| compound | case | functional | γ_surf [J/m²] |
|---|---|---|---|
| gamma-CuTi | (001) facet, top layer Cu, then Ti | r²SCAN | 2.02 |